Relaxed structures from a DFT study of these cases:
- an As vacancy with added F near the interface of pseudomorphic In0.5Ga0.5As on InP(001)
- an As vacancy near the interface of pseudomorphic In0.5Ga0.5As on InP(001)

They can include metastable forms and reference structures, such as a clean host or a free molecule. Learned potentials proposed many of the starting structures, and made any amorphous part.

A periodic cell (As55FGa24In72P40, charge +2), relaxed in r2SCAN:
192
Lattice="11.8138 0 0 0 11.8138 0 0 0 35.5036" pbc="T T T"
As 4.374 1.57 0.773
As 10.282 1.569 0.774
As 1.533 4.334 0.773
As 7.44 4.335 0.774
As 4.375 7.476 0.774
As 10.282 7.476 0.773
As 1.533 10.242 0.774
As 7.44 10.241 0.774
In 0.002 0.001 2.207
In 5.909 0.001 2.205
Ga 2.955 2.954 2.243
Ga 8.862 2.954 2.244
In 0.002 5.907 2.206
In 5.909 5.908 2.208
Ga 2.956 8.861 2.244
Ga 8.863 8.86 2.243
As 1.604 1.46 3.689
As 7.511 1.459 3.688
As 4.306 4.45 3.688
As 10.213 4.45 3.688
As 1.604 7.366 3.688
As 7.512 7.367 3.69
As 4.307 10.358 3.688
As 10.212 10.357 3.689
In 0.003 2.957 5.13
In 5.91 2.956 5.128
In 0.003 8.863 5.128
In 5.912 8.866 5.13
Ga 2.957 0.003 5.159
Ga 8.862 0.002 5.159
Ga 2.956 5.91 5.159
Ga 8.864 5.91 5.16
As 4.322 1.484 6.614
As 10.226 1.483 6.612
As 1.592 4.432 6.616
As 7.498 4.431 6.612
As 4.322 7.392 6.611
As 10.229 7.39 6.615
As 1.592 10.337 6.612
As 7.499 10.341 6.619
In 0.003 0.005 8.07
In 5.911 0.01 8.079
Ga 2.958 2.958 8.061
Ga 8.864 2.959 8.059
In 0.005 5.914 8.077
In 5.911 5.913 8.07
Ga 2.958 8.866 8.059
Ga 8.867 8.866 8.062
As 1.597 1.487 9.536
As 7.506 1.496 9.546
As 4.314 4.436 9.538
As 10.221 4.428 9.539
As 1.606 7.394 9.542
As 7.509 7.392 9.538
As 4.31 10.34 9.541
As 10.227 10.337 9.543
Ga 2.95 0.008 10.981
Ga 8.87 0.012 10.979
In 0.009 2.962 10.997
In 5.912 2.977 11.002
Ga 2.959 5.912 10.989
Ga 8.866 5.911 10.978
In 0.016 8.869 10.999
In 5.91 8.864 10.989
As 4.303 1.49 12.453
As 10.233 1.474 12.467
As 1.593 4.45 12.474
As 7.501 4.466 12.482
As 4.328 7.379 12.472
As 10.245 7.362 12.456
As 1.598 10.36 12.483
As 7.503 10.355 12.452
Ga 8.888 8.867 13.846
In 5.908 0.03 13.893
Ga 2.952 2.967 13.903
Ga 8.876 2.97 13.886
Ga 2.96 8.855 13.896
In 0.005 0.018 13.955
In 0.011 5.909 13.96
In 5.908 5.926 13.968
As 1.604 1.515 15.415
As 7.486 1.524 15.361
As 4.31 4.412 15.41
As 10.217 4.404 15.408
As 1.611 7.422 15.407
As 7.571 7.436 15.398
As 10.215 10.285 15.378
As 4.314 10.364 15.377
Ga 8.791 11.766 16.705
Ga 2.978 5.934 16.828
Ga 8.856 5.885 16.835
In 5.935 8.899 16.773
Ga 2.935 11.807 16.827
In 11.763 2.904 16.903
In 5.937 2.983 16.88
In 0.027 8.892 16.886
F 7.485 10.59 17.563
As 10.175 1.28 18.307
As 4.392 1.376 18.285
As 1.537 4.514 18.303
As 7.456 4.532 18.337
As 10.295 7.287 18.296
As 4.433 7.352 18.327
As 1.551 10.442 18.336
In 11.806 0.005 19.913
In 8.871 2.943 19.867
In 2.943 2.955 19.889
In 0.023 5.876 19.947
In 5.895 5.886 19.93
In 2.936 8.844 19.882
In 5.67 0.194 20.175
In 9.09 8.58 20.17
P 1.461 1.488 21.378
P 7.414 1.489 21.408
P 4.433 4.396 21.388
P 10.342 4.387 21.383
P 1.473 7.394 21.393
P 7.328 7.361 21.448
P 4.414 10.257 21.433
P 10.354 10.34 21.419
In 2.918 0.002 22.891
In 0.004 2.945 22.905
In 5.892 2.954 22.921
In 2.951 5.891 22.872
In 8.874 5.852 22.904
In 0.02 8.835 22.932
In 8.85 11.793 22.928
In 5.911 8.856 22.98
P 4.417 1.457 24.353
P 10.338 1.465 24.358
P 1.48 4.426 24.352
P 7.383 4.411 24.371
P 4.414 7.354 24.368
P 10.33 7.359 24.356
P 1.477 10.332 24.37
P 7.389 10.335 24.397
In 5.892 0.001 25.87
In 2.948 2.947 25.851
In 8.865 2.935 25.865
In 0.003 5.892 25.853
In 5.902 5.893 25.863
In 2.952 8.845 25.865
In 8.87 8.837 25.871
In 11.808 11.808 25.863
P 1.476 1.469 27.314
P 7.379 1.468 27.32
P 4.427 4.416 27.315
P 10.338 4.421 27.314
P 1.47 7.371 27.316
P 7.38 7.368 27.317
P 4.426 10.328 27.318
P 10.34 10.326 27.319
In 0 2.946 28.805
In 5.905 2.947 28.809
In 2.952 5.897 28.806
In 8.861 5.895 28.809
In 0.001 8.851 28.809
In 5.906 8.851 28.805
In 2.95 11.807 28.809
In 8.858 11.803 28.809
P 4.423 1.477 30.267
P 10.33 1.477 30.265
P 1.481 4.414 30.267
P 7.388 4.414 30.269
P 4.423 7.384 30.265
P 10.33 7.384 30.267
P 1.481 10.322 30.269
P 7.387 10.32 30.267
In 0 5.901 31.731
In 5.907 5.902 31.731
In -0.001 11.809 31.731
In 5.907 11.808 31.731
In 2.953 2.948 31.773
In 8.861 2.946 31.773
In 2.954 8.854 31.773
In 8.86 8.854 31.774
P 1.47 1.448 33.219
P 7.377 1.448 33.219
P 4.436 4.45 33.219
P 10.343 4.449 33.219
P 1.471 7.355 33.219
P 7.377 7.355 33.219
P 4.436 10.356 33.219
P 10.342 10.356 33.219
In 0.001 2.95 34.674
In 5.908 2.951 34.673
In 2.955 5.904 34.728
In 8.861 5.904 34.728
In 0.002 8.858 34.673
In 5.908 8.857 34.674
In 2.954 11.811 34.727
In 8.861 11.811 34.728

A periodic cell (As55FGa24In72P40), relaxed in r2SCAN:
192
Lattice="11.8138 0 0 0 11.8138 0 0 0 35.5036" pbc="T T T"
As 4.376 1.576 0.776
As 10.284 1.576 0.778
As 1.535 4.342 0.777
As 7.442 4.342 0.777
As 4.376 7.481 0.779
As 10.283 7.482 0.776
As 1.535 10.248 0.777
As 7.442 10.248 0.777
In 0.008 0.01 2.215
In 5.913 0.01 2.213
In 0.006 5.917 2.213
In 5.914 5.917 2.216
Ga 8.866 8.87 2.25
Ga 2.959 2.962 2.25
Ga 8.866 2.964 2.25
Ga 2.959 8.87 2.251
As 1.609 1.47 3.701
As 7.515 1.471 3.697
As 4.311 4.458 3.698
As 10.218 4.461 3.699
As 1.607 7.377 3.698
As 7.516 7.379 3.7
As 4.311 10.367 3.698
As 10.218 10.366 3.697
In 0.01 2.97 5.149
In 5.917 2.968 5.149
In 0.009 8.876 5.148
In 5.918 8.879 5.149
Ga 2.965 0.015 5.178
Ga 8.87 0.017 5.173
Ga 2.963 5.922 5.174
Ga 8.871 5.924 5.178
As 4.332 1.494 6.633
As 10.233 1.495 6.628
As 1.599 4.447 6.63
As 7.505 4.446 6.63
As 4.328 7.403 6.627
As 10.235 7.405 6.633
As 1.599 10.352 6.63
As 7.507 10.358 6.63
In 0.013 0.022 8.1
In 5.926 0.024 8.111
Ga 2.968 2.974 8.087
Ga 8.874 2.975 8.086
In 0.016 5.931 8.105
In 5.919 5.929 8.101
Ga 2.967 8.879 8.086
Ga 8.873 8.888 8.088
As 1.609 1.506 9.557
As 7.519 1.516 9.572
As 4.322 4.449 9.563
As 10.232 4.445 9.559
As 1.615 7.412 9.566
As 7.511 7.421 9.556
As 4.327 10.348 9.561
As 10.236 10.356 9.567
Ga 2.971 0.025 11.008
Ga 8.887 0.037 11.024
In 0.023 2.984 11.034
In 5.922 2.991 11.044
Ga 2.969 5.928 11.03
Ga 8.876 5.943 11
In 0.024 8.888 11.039
In 5.911 8.874 11.045
As 4.315 1.501 12.484
As 10.256 1.504 12.504
As 1.605 4.47 12.508
As 7.506 4.511 12.487
As 4.328 7.382 12.52
As 10.254 7.377 12.482
As 1.624 10.375 12.494
As 7.512 10.379 12.477
Ga 8.896 3.044 13.904
Ga 8.895 8.887 13.886
In 0.065 0.049 13.986
In 5.92 0.042 13.95
Ga 2.966 2.985 13.956
In 0.025 5.932 14.012
In 5.913 5.927 14.036
Ga 2.958 8.87 13.957
As 7.495 1.613 15.329
As 7.572 7.452 15.422
As 10.281 10.3 15.356
As 4.318 10.369 15.408
As 1.641 1.534 15.472
As 4.324 4.401 15.474
As 10.227 4.448 15.458
As 1.598 7.444 15.47
Ga 8.87 0.046 16.586
In 5.942 8.911 16.827
Ga 3.008 0.03 16.913
Ga 2.963 5.928 16.885
Ga 8.889 5.961 16.918
In 5.911 2.921 16.982
In 11.784 2.936 16.951
In 11.78 8.869 16.989
F 7.47 10.678 17.177
As 10.182 1.294 18.3
As 7.454 4.541 18.35
As 4.572 1.183 18.437
As 1.536 4.525 18.378
As 4.426 7.349 18.357
As 1.554 10.448 18.351
As 10.089 7.479 18.452
In 3.024 2.857 19.876
In 8.828 2.911 19.897
In 11.728 5.97 19.931
In 2.958 8.875 19.932
In 8.428 9.179 19.918
In 6.256 11.36 19.92
In 11.766 11.78 19.943
In 5.92 5.911 19.978
P 7.362 1.415 21.362
P 1.453 1.476 21.365
P 4.429 4.383 21.38
P 10.328 4.386 21.371
P 1.455 7.394 21.386
P 4.444 10.296 21.432
P 10.279 10.293 21.38
P 7.361 7.39 21.453
In 2.935 5.88 22.844
In 2.937 11.802 22.847
In 8.879 0.012 22.878
In 0.001 2.947 22.875
In 5.897 2.898 22.858
In 8.856 5.874 22.861
In 5.86 8.809 22.946
In 11.775 8.845 22.871
P 4.41 1.451 24.346
P 1.471 4.421 24.349
P 7.372 4.392 24.334
P 10.32 7.355 24.35
P 1.456 10.326 24.334
P 7.38 10.331 24.345
P 10.344 1.476 24.363
P 4.383 7.329 24.384
In 2.947 2.939 25.827
In 8.852 2.942 25.834
In 5.9 5.867 25.827
In 11.806 5.895 25.83
In 2.923 8.847 25.83
In 8.847 8.849 25.823
In 5.9 11.796 25.823
In 11.812 11.8 25.831
P 1.471 1.464 27.308
P 7.372 1.461 27.305
P 4.422 4.409 27.314
P 10.33 4.421 27.308
P 1.459 7.37 27.315
P 7.372 7.363 27.296
P 4.417 10.323 27.298
P 10.329 10.324 27.303
In 5.903 2.938 28.788
In 11.809 2.944 28.781
In 2.948 5.897 28.785
In 8.854 5.901 28.784
In 5.899 8.847 28.772
In 11.802 8.853 28.788
In 2.951 11.804 28.785
In 8.854 11.802 28.782
P 4.42 1.474 30.265
P 10.325 1.476 30.259
P 1.476 4.414 30.261
P 7.384 4.415 30.261
P 4.42 7.385 30.259
P 10.322 7.385 30.265
P 1.477 10.322 30.261
P 7.38 10.317 30.256
In 5.905 5.904 31.717
In 11.812 5.903 31.718
In 5.907 11.806 31.718
In 11.812 11.811 31.717
In 2.951 2.95 31.759
In 8.859 2.95 31.758
In 2.952 8.857 31.757
In 8.855 8.858 31.759
P 1.468 1.451 33.218
P 7.376 1.45 33.217
P 4.435 4.452 33.217
P 10.341 4.452 33.218
P 1.469 7.358 33.218
P 7.374 7.358 33.219
P 4.434 10.357 33.218
P 10.34 10.36 33.217
In 2.956 0.002 34.723
In 8.863 0.004 34.724
In 0.002 2.956 34.671
In 5.91 2.956 34.669
In 2.956 5.91 34.724
In 8.862 5.91 34.723
In 0.002 8.864 34.669
In 5.908 8.862 34.672

A periodic cell (As55FGa24In72P40), relaxed in r2SCAN:
192
Lattice="11.8138 0 0 0 11.8138 0 0 0 35.5036" pbc="T T T"
As 4.373 1.574 0.766
As 10.278 1.574 0.765
As 1.53 4.342 0.766
As 7.437 4.341 0.765
As 4.372 7.482 0.765
As 10.279 7.482 0.767
As 1.531 10.249 0.765
As 7.437 10.249 0.766
In 5.904 0.004 2.209
In 11.809 0.004 2.209
Ga 2.95 2.959 2.243
Ga 8.857 2.959 2.243
In 5.903 5.912 2.209
In 11.81 5.911 2.209
Ga 2.95 8.866 2.243
Ga 8.856 8.867 2.244
As 1.595 1.468 3.694
As 7.502 1.468 3.695
As 4.297 4.456 3.696
As 10.206 4.455 3.694
As 1.596 7.374 3.695
As 7.502 7.375 3.695
As 4.3 10.361 3.696
As 10.203 10.363 3.698
In 5.898 2.961 5.15
In 11.806 8.867 5.149
Ga 2.945 0.008 5.175
Ga 8.849 0.011 5.181
In 11.807 2.962 5.151
Ga 2.945 5.916 5.179
Ga 8.853 5.916 5.175
In 5.901 8.869 5.154
As 4.305 1.489 6.633
As 10.214 1.492 6.636
As 1.576 4.441 6.638
As 7.484 4.442 6.63
As 4.307 7.397 6.636
As 10.215 7.395 6.633
As 1.578 10.347 6.631
As 7.482 10.351 6.642
In 5.883 0.011 8.121
In 11.803 0.01 8.11
Ga 2.94 2.962 8.098
Ga 8.846 2.971 8.096
In 5.896 5.918 8.111
In 11.799 5.918 8.118
Ga 2.94 8.875 8.097
Ga 8.855 8.875 8.097
As 1.578 1.494 9.576
As 7.488 1.498 9.568
As 4.299 4.435 9.571
As 10.195 4.444 9.581
As 1.58 7.41 9.575
As 7.485 7.414 9.567
As 4.276 10.35 9.587
As 10.217 10.339 9.578
Ga 8.847 0.012 11.024
In 11.79 2.96 11.047
Ga 2.938 5.923 11.026
Ga 8.84 5.943 11.037
In 5.892 8.886 11.046
Ga 2.91 0.011 11.063
In 5.891 2.963 11.051
In 0.004 8.883 11.074
As 4.304 1.466 12.511
As 10.204 1.465 12.508
As 1.565 4.462 12.491
As 7.478 4.47 12.502
As 4.298 7.398 12.5
As 10.2 7.413 12.524
As 7.482 10.374 12.505
As 1.546 10.382 12.587
Ga 2.922 2.961 13.921
Ga 8.844 2.966 13.932
In 5.92 0.034 14.016
In 5.882 5.932 13.99
In 11.799 5.935 13.988
Ga 2.962 8.878 13.979
Ga 8.864 8.932 13.981
In 11.69 11.803 14.104
As 1.591 1.497 15.416
As 7.478 1.571 15.443
As 4.24 4.45 15.399
As 10.213 4.401 15.41
As 7.536 7.409 15.428
As 1.552 7.459 15.44
As 4.365 10.317 15.49
As 10 10.408 15.617
Ga 2.962 0.024 16.863
In 11.801 2.94 16.904
In 5.837 3.011 16.88
Ga 2.876 5.909 16.851
Ga 8.853 5.868 16.857
In 5.856 8.675 16.942
In 11.758 8.944 16.911
Ga 8.487 0.091 17.2
As 4.429 1.341 18.321
As 10.263 1.401 18.34
As 1.537 4.484 18.34
As 7.45 4.501 18.339
As 10.286 7.269 18.302
As 1.557 10.44 18.334
As 4.292 7.211 18.383
F 7.118 9.268 18.679
In 6.443 11.747 19.375
In 2.979 2.89 19.883
In 8.927 2.988 19.931
In 5.896 5.848 19.941
In 0.049 5.926 19.938
In 3.029 8.931 19.918
In 11.793 11.806 19.909
In 8.829 8.633 19.96
P 4.699 10.431 21.144
P 7.406 1.45 21.288
P 10.27 10.284 21.307
P 1.479 1.454 21.372
P 4.423 4.365 21.39
P 10.403 4.442 21.411
P 1.515 7.442 21.371
P 7.332 7.301 21.467
In 3.094 11.772 22.701
In 8.852 0.001 22.813
In 5.926 2.881 22.823
In 2.965 5.909 22.838
In 5.887 8.915 22.823
In 11.8 8.864 22.84
In 0.04 2.934 22.88
In 8.888 5.862 22.902
P 1.54 10.352 24.232
P 4.445 1.434 24.308
P 10.349 1.448 24.31
P 1.505 4.433 24.333
P 7.389 4.372 24.322
P 4.446 7.393 24.302
P 10.353 7.382 24.338
P 7.402 10.336 24.319
In 2.983 2.935 25.789
In 8.878 2.92 25.809
In 0.018 5.901 25.811
In 5.924 5.899 25.775
In 2.951 8.858 25.774
In 8.873 8.864 25.807
In 0.055 11.799 25.757
In 5.924 11.797 25.804
P 1.495 1.467 27.266
P 7.393 1.458 27.288
P 4.45 4.427 27.265
P 10.348 4.42 27.274
P 1.492 7.385 27.276
P 7.393 7.373 27.268
P 4.432 10.325 27.269
P 10.376 10.342 27.258
In 0.015 2.943 28.75
In 5.912 8.85 28.748
In 5.92 2.951 28.756
In 2.97 5.901 28.751
In 8.869 5.9 28.756
In 0.012 8.859 28.755
In 2.966 11.806 28.756
In 8.887 11.802 28.754
P 4.433 1.483 30.233
P 10.344 1.482 30.236
P 1.492 4.419 30.229
P 7.397 4.421 30.238
P 4.433 7.387 30.236
P 10.339 7.39 30.232
P 1.491 10.328 30.238
P 7.4 10.321 30.225
In 2.96 2.951 31.736
In 8.869 2.951 31.737
In 0.008 5.904 31.693
In 5.914 5.904 31.699
In 2.961 8.858 31.738
In 8.865 8.856 31.735
In 0.008 11.812 31.7
In 5.918 11.81 31.689
P 1.475 1.455 33.2
P 7.381 1.453 33.196
P 4.439 4.453 33.199
P 10.348 4.455 33.198
P 1.473 7.36 33.198
P 7.381 7.361 33.2
P 4.443 10.362 33.196
P 10.345 10.36 33.198
In 2.958 0.001 34.709
In 8.862 0.001 34.709
In 0.002 2.955 34.658
In 5.909 2.953 34.656
In 2.955 5.908 34.709
In 8.863 5.908 34.71
In 0.002 8.861 34.657
In 5.909 8.862 34.657

A periodic cell (As55FGa24In72P40), relaxed in r2SCAN:
192
Lattice="11.8138 0 0 0 11.8138 0 0 0 35.5036" pbc="T T T"
As 4.376 1.574 0.779
As 10.282 1.574 0.777
As 1.534 4.342 0.779
As 7.44 4.341 0.779
As 4.375 7.481 0.778
As 10.282 7.482 0.779
As 1.534 10.248 0.779
As 7.441 10.249 0.779
In 0.007 0.011 2.221
In 5.914 0.01 2.223
In 0.006 5.917 2.222
In 5.914 5.919 2.223
Ga 2.959 2.963 2.256
Ga 8.866 2.963 2.256
Ga 2.96 8.87 2.257
Ga 8.865 8.87 2.257
As 1.608 1.473 3.708
As 7.517 1.47 3.708
As 4.311 4.46 3.706
As 10.219 4.459 3.707
As 1.609 7.378 3.708
As 7.514 7.381 3.711
As 4.313 10.366 3.708
As 10.219 10.367 3.706
Ga 2.965 0.017 5.189
Ga 8.874 0.015 5.191
In 0.012 2.972 5.166
In 5.919 2.971 5.16
Ga 2.964 5.923 5.191
Ga 8.872 5.924 5.189
In 0.011 8.878 5.161
In 5.919 8.882 5.17
As 4.331 1.498 6.644
As 10.238 1.497 6.649
As 7.507 4.448 6.643
As 4.329 7.402 6.648
As 10.239 7.404 6.644
As 1.6 10.355 6.643
As 1.6 4.449 6.652
As 7.512 10.358 6.655
In 0.019 0.023 8.124
In 5.931 0.038 8.128
Ga 2.973 2.977 8.11
Ga 8.874 2.978 8.108
In 0.016 5.936 8.13
In 5.924 5.929 8.124
Ga 2.967 8.884 8.107
Ga 8.88 8.878 8.115
As 1.62 1.504 9.584
As 7.514 1.532 9.599
As 4.331 4.448 9.589
As 10.228 4.452 9.584
As 1.61 7.423 9.594
As 7.523 7.405 9.589
As 4.34 10.352 9.571
As 10.238 10.356 9.588
Ga 2.998 0.026 11.034
Ga 8.875 0.031 11.039
In 0.022 2.986 11.048
Ga 2.979 5.94 11.045
In 5.936 3.015 11.098
Ga 8.874 5.924 11.064
In 0.019 8.896 11.083
In 5.932 8.886 11.058
As 4.359 1.482 12.524
As 10.238 1.502 12.503
As 1.611 4.476 12.507
As 4.356 7.394 12.526
As 10.22 7.406 12.532
As 1.659 10.372 12.516
As 7.515 10.382 12.516
As 7.503 4.512 12.595
In 0.066 0.057 13.949
Ga 2.994 2.993 13.935
In 5.929 0.004 14.037
Ga 8.873 2.961 13.982
In 0.016 5.942 13.995
Ga 3.022 8.882 13.985
Ga 8.842 8.886 13.985
In 5.948 6.037 14.123
As 1.619 1.567 15.416
As 4.353 4.413 15.445
As 10.202 4.465 15.433
As 1.642 7.419 15.431
As 10.327 10.31 15.361
As 7.563 1.462 15.498
As 4.369 10.316 15.515
As 7.45 7.635 15.628
Ga 2.969 0.049 16.829
Ga 9.148 0.045 16.82
In 0.041 3.049 16.898
Ga 2.997 5.923 16.862
Ga 8.823 5.973 16.85
In 0.065 8.888 16.921
In 5.934 2.94 16.951
In 5.975 9.214 17.382
F 8.518 10.614 18.135
As 10.378 1.468 18.348
As 7.461 4.545 18.347
As 4.379 7.311 18.341
As 10.278 7.328 18.31
As 1.592 10.45 18.346
As 4.415 1.325 18.351
As 1.579 4.558 18.36
In 5.935 11.349 19.614
In 8.877 8.905 19.846
In 0.043 0.012 19.928
In 2.988 2.923 19.893
In 8.804 2.894 19.891
In 5.888 5.911 19.931
In 11.771 5.886 19.947
In 2.921 8.8 19.927
P 7.28 1.278 21.182
P 7.364 7.449 21.349
P 1.48 1.508 21.402
P 4.446 4.392 21.388
P 10.295 4.372 21.376
P 1.422 7.364 21.411
P 4.398 10.28 21.394
P 10.33 10.347 21.352
In 8.805 0.004 22.802
In 5.911 2.819 22.769
In 8.832 5.904 22.821
In 2.947 11.799 22.846
In 11.79 2.947 22.884
In 2.943 5.876 22.852
In 11.769 8.845 22.877
In 5.876 8.855 22.888
P 4.425 1.445 24.331
P 10.297 1.448 24.313
P 1.464 4.418 24.345
P 7.356 4.369 24.257
P 4.412 7.35 24.339
P 10.298 7.358 24.335
P 1.452 10.327 24.324
P 7.378 10.332 24.332
In 2.949 2.932 25.809
In 8.84 2.946 25.791
In 5.897 5.848 25.779
In 11.796 5.897 25.815
In 2.933 8.844 25.806
In 8.836 8.847 25.819
In 5.901 11.795 25.819
In 11.784 11.797 25.803
P 1.458 1.457 27.278
P 7.373 1.47 27.288
P 4.421 4.409 27.289
P 10.318 4.415 27.281
P 7.359 7.345 27.27
P 1.46 7.372 27.291
P 4.415 10.32 27.286
P 10.32 10.322 27.292
In 5.899 2.94 28.774
In 11.803 2.942 28.761
In 2.945 5.895 28.767
In 8.848 5.894 28.768
In 5.894 8.835 28.757
In 11.802 8.852 28.773
In 2.94 11.801 28.767
In 8.849 11.807 28.772
P 4.412 1.473 30.247
P 10.324 1.477 30.248
P 1.472 4.412 30.243
P 4.414 7.38 30.249
P 10.319 7.381 30.247
P 7.375 10.313 30.238
P 7.38 4.413 30.251
P 1.472 10.321 30.251
In 2.947 2.949 31.749
In 5.902 5.902 31.712
In 11.808 5.902 31.708
In 8.853 8.856 31.748
In 5.901 11.804 31.706
In 11.809 11.811 31.712
In 8.856 2.949 31.752
In 2.949 8.855 31.751
P 7.372 1.448 33.208
P 1.467 1.451 33.213
P 4.431 4.449 33.211
P 10.339 4.451 33.212
P 1.465 7.357 33.211
P 7.373 7.358 33.212
P 4.432 10.357 33.212
P 10.337 10.357 33.21
In 2.955 0.003 34.723
In 8.86 0.002 34.721
In 0.001 2.957 34.671
In 5.908 2.954 34.669
In 2.954 5.909 34.722
In 8.861 5.91 34.723
In 0 8.863 34.67
In 5.908 8.863 34.671

A periodic cell (As55FGa24In72P40, charge +2), relaxed in HSE06:
192
Lattice="11.8138 0 0 0 11.8138 0 0 0 35.5036" pbc="T T T"
As 4.374 1.566 0.745
As 10.281 1.566 0.746
As 1.529 4.341 0.746
As 7.435 4.341 0.745
As 4.373 7.472 0.746
As 10.28 7.473 0.745
As 1.528 10.248 0.746
As 7.436 10.248 0.745
In 0.001 0.004 2.181
In 5.908 0.003 2.18
Ga 2.954 2.956 2.215
Ga 8.861 2.958 2.214
In 0 5.91 2.18
In 5.908 5.91 2.181
Ga 2.953 8.863 2.214
Ga 8.86 8.864 2.214
As 1.599 1.464 3.668
As 7.505 1.464 3.666
As 4.31 4.452 3.667
As 10.217 4.453 3.667
As 1.597 7.37 3.667
As 7.504 7.372 3.668
As 4.31 10.359 3.666
As 10.216 10.36 3.667
Ga 2.958 0.006 5.137
Ga 8.864 0.01 5.136
In 0.003 2.962 5.109
In 5.91 2.959 5.107
Ga 2.955 5.913 5.137
Ga 8.863 5.916 5.137
In 0.002 8.867 5.107
In 5.908 8.868 5.11
As 4.327 1.488 6.599
As 10.232 1.49 6.6
As 1.587 4.436 6.6
As 7.494 4.436 6.596
As 4.323 7.394 6.6
As 10.232 7.396 6.6
As 1.587 10.341 6.596
As 7.494 10.347 6.597
Ga 2.96 2.964 8.046
Ga 8.866 2.971 8.045
Ga 2.953 8.869 8.046
Ga 8.864 8.877 8.042
In 0.01 0.013 8.055
In 5.914 0.013 8.062
In 0.006 5.92 8.06
In 5.909 5.914 8.056
As 1.6 1.493 9.532
As 7.503 1.504 9.533
As 4.318 4.438 9.535
As 10.227 4.441 9.534
As 1.597 7.398 9.539
As 7.5 7.404 9.522
As 4.317 10.344 9.529
As 10.231 10.348 9.528
Ga 2.966 0.016 10.976
Ga 8.882 0.031 10.963
In 0.016 2.974 10.987
In 5.908 2.969 10.995
Ga 2.955 5.912 10.986
Ga 8.867 5.937 10.965
In 0.001 8.872 10.989
In 5.896 8.858 10.981
As 7.495 10.367 12.425
As 4.326 1.48 12.474
As 10.246 1.489 12.467
As 1.592 4.453 12.479
As 7.494 4.484 12.456
As 4.324 7.377 12.48
As 10.235 7.385 12.473
As 1.597 10.356 12.462
Ga 8.851 8.9 13.846
In 0.046 0.036 13.934
In 5.932 0.001 13.911
Ga 2.961 2.965 13.911
Ga 8.893 3.024 13.859
Ga 2.937 8.852 13.898
In 0.009 5.922 13.957
In 5.902 5.909 13.967
As 7.486 1.579 15.342
As 1.619 1.517 15.431
As 4.314 4.399 15.432
As 10.225 4.431 15.421
As 1.591 7.417 15.429
As 7.554 7.438 15.413
As 10.249 10.292 15.38
As 4.305 10.356 15.388
Ga 9.18 0.318 16.509
In 5.652 8.596 16.706
Ga 2.96 0.009 16.873
In 0.015 2.978 16.906
In 5.916 2.969 16.939
Ga 2.913 5.871 16.854
Ga 8.87 5.913 16.874
In 0.015 8.87 16.943
As 7.447 4.539 18.35
As 4.471 1.294 18.353
As 10.281 1.39 18.365
As 1.529 4.508 18.383
As 4.311 7.231 18.416
As 10.203 7.375 18.364
As 1.556 10.433 18.351
F 7.296 10.232 19.198
In 2.986 2.895 19.91
In 8.838 2.969 19.916
In 2.912 8.854 19.946
In 5.903 5.862 19.991
In 11.769 5.928 19.959
In 0.015 11.788 19.959
In 8.799 8.837 20.064
In 5.909 11.73 20.084
P 1.466 1.48 21.399
P 7.407 1.462 21.4
P 4.423 4.374 21.413
P 10.333 4.398 21.403
P 1.445 7.386 21.416
P 10.32 10.339 21.41
P 7.32 7.364 21.465
P 4.41 10.254 21.454
In 5.896 2.917 22.914
In 11.812 2.944 22.91
In 2.936 5.881 22.883
In 8.856 5.871 22.905
In 11.79 8.843 22.92
In 2.929 11.802 22.898
In 8.864 11.812 22.929
In 5.88 8.829 22.987
P 4.415 1.448 24.36
P 10.339 1.471 24.371
P 1.47 4.42 24.36
P 7.373 4.402 24.358
P 4.394 7.339 24.384
P 10.316 7.362 24.362
P 1.459 10.325 24.358
P 7.381 10.332 24.375
In 2.945 2.939 25.848
In 11.805 5.893 25.849
In 8.854 2.94 25.859
In 5.897 5.876 25.856
In 2.93 8.844 25.857
In 8.852 8.844 25.861
In 5.895 11.8 25.861
In 11.808 11.801 25.858
P 1.471 1.464 27.308
P 7.374 1.463 27.311
P 4.42 4.41 27.312
P 10.33 4.421 27.308
P 1.459 7.368 27.313
P 7.37 7.364 27.305
P 4.417 10.321 27.306
P 10.33 10.325 27.31
In 5.901 2.94 28.796
In 11.808 2.944 28.79
In 2.946 5.895 28.793
In 8.853 5.897 28.795
In 5.897 8.846 28.788
In 11.804 8.85 28.796
In 2.947 11.803 28.795
In 8.853 11.802 28.795
P 7.379 10.318 30.249
P 4.418 1.473 30.254
P 10.326 1.475 30.25
P 1.474 4.413 30.252
P 7.382 4.414 30.253
P 4.417 7.38 30.251
P 10.323 7.382 30.254
P 1.475 10.321 30.253
In 2.949 2.947 31.749
In 8.857 2.947 31.749
In 5.902 5.901 31.711
In 11.809 5.9 31.712
In 2.949 8.854 31.749
In 8.854 8.854 31.75
In 5.903 11.805 31.712
In 11.809 11.808 31.711
P 7.374 1.45 33.196
P 1.466 1.45 33.197
P 4.431 4.447 33.197
P 10.338 4.447 33.197
P 1.466 7.357 33.197
P 7.372 7.357 33.197
P 4.431 10.353 33.197
P 10.337 10.354 33.196
In 5.905 2.951 34.647
In 11.812 2.952 34.647
In 5.904 8.858 34.648
In 11.811 8.859 34.647
In 2.951 5.905 34.696
In 8.858 5.905 34.696
In 2.952 11.812 34.696
In 8.859 11.813 34.696
